Computed values

formula & case & functional & ZPL for capture of a valence-band hole (initial charge state -1) [eV] & structural relaxation energy after a defect of charge -1 captures a hole [eV] & average vibrational quantum for hole capture by a center of charge -1 [meV] & lower bound on the Huang–Rhys factor S for hole capture in charge state -1 & ΔEb (classical, nonradiative hole capture, q = -1) [eV] & PL peak position for radiative hole capture by the -1 charge state [eV] \\
\hline
4H-CSi & Be_C defect, on the 2a site with 4 Si neighbours at a mean 1.89 Å & HSE06 & 1.67 & 0.40 & 83 & 4.8 & 1.01 & 1.27 \\